First-principles data

Formula	Case	Functional	Remark	Result
amorphous In-Ga-O with In:Ga = 3:1	In atom (bonded to 4 O at 2.00 to 2.22 Å), no defects, quench #7	LAK on r2SCAN geometries	such values missed their lab check, which had only other elements; a learned potential made the glass	quadrupole coupling C_Q of ¹¹⁵In -413 MHz
amorphous In-Ga-O with In:Ga = 2:1	In atom (bonded to 5 O at 2.03 to 2.18 Å), no defects, quench #4	r2SCAN with semicore states	such values missed their lab check, which had only other elements; a learned potential made the glass	quadrupole coupling C_Q of ¹¹⁵In -235 MHz
amorphous oxide with a metal composition of In:Ga:Zn = 10:1:1	In atom (bonded to 5 O; 3.03 Å from the defect) at interstitial H (charge +1; as a hydroxyl; nearest metals Zn at 2.5 Å, In at 2.8 Å, In at 2.9 Å, In at 2.9 Å and In at 3.0 Å)	LAK on r2SCAN geometries	such values missed their lab check, which had only other elements; a learned potential made the glass; the sign means little, as η is near 1	quadrupole coupling C_Q of ¹¹⁵In -188 MHz
amorphous In-Zn-O with In:Zn = 1:1	In atom (bonded to 5 O; to 4 O without the defect; 2.55 Å from the defect) at interstitial H (charge +1; as a hydroxyl; nearest metals In at 2.6 Å, Zn at 2.6 Å, In at 2.6 Å, In at 2.7 Å and In at 3.2 Å)	r2SCAN	such values missed their lab check, which had only other elements; a learned potential made the glass	quadrupole coupling C_Q of ¹¹⁵In 222 MHz; field-gradient asymmetry η 0.78
amorphous In-Zn oxide (In:Zn = 2:1)	In atom (bonded to 5 O; 3.59 Å from the defect) at interstitial H (charge -1; as a hydroxyl; nearest metals Zn at 2.4 Å, In at 2.5 Å, Zn at 2.6 Å, In at 2.8 Å and In at 3.1 Å)	HSE06 on r2SCAN geometries	such values missed their lab check, which had only other elements; a learned potential made the glass; metals trap two of the electrons, and in HSE06 such forms are almost never as stable as charge +1; includes a lasting rearrangement of the glass	quadrupole coupling C_Q of ¹¹⁵In -93 MHz
amorphous In-Zn oxide (In:Zn = 5:1)	In atom (bonded to 5 O; 2.65 Å from the defect) at interstitial H (charge -1; as a hydroxyl; nearest metals Zn at 2.2 Å, In at 2.4 Å, In at 2.5 Å, In at 2.7 Å and In at 3.1 Å)	r2SCAN	such values missed their lab check, which had only other elements; a learned potential made the glass; the structure isn't a minimum in HSE06; it may ionize in a larger cell; metals trap two of the electrons, and in HSE06 such forms are almost never as stable as charge +1; includes a lasting rearrangement of the glass	quadrupole coupling C_Q of ¹¹⁵In 213 MHz; field-gradient asymmetry η 0.16
amorphous In-Ga-Zn oxide (In:Ga:Zn = 4:1:1)	In atom (bonded to 6 O; to 5 O without the defect; 2.95 Å from the defect) at interstitial H (charge -1; as a hydroxyl; nearest metals Zn at 2.4 Å, In at 2.6 Å, In at 2.7 Å, In at 3.0 Å and In at 3.3 Å)	r2SCAN	such values missed their lab check, which had only other elements; a learned potential made the glass; metals trap two of the electrons, and in HSE06 such forms are almost never as stable as charge +1; includes a lasting rearrangement of the glass	quadrupole coupling C_Q of ¹¹⁵In 282 MHz; field-gradient asymmetry η 0.49
amorphous In-Zn-O with In:Zn = 1:3	In atom (bonded to 5 O; to 6 O without the defect; 3.61 Å from the defect) at an O vacancy with one H 3.5 Å away (charge -1; as H on metal; the missing O was bonded to 1 In and 3 Zn; the metals nearest to the vacant site are Zn at 1.5 Å, Zn at 2.0 Å, Zn at 2.1 Å, In at 2.1 Å and In at 3.5 Å)	HSE06 on r2SCAN geometries	such values missed their lab check, which had only other elements; a learned potential made the glass; it may ionize in a larger cell; metals trap two of the electrons, and in HSE06 such forms are almost never as stable as charge +1	quadrupole coupling C_Q of ¹¹⁵In 302 MHz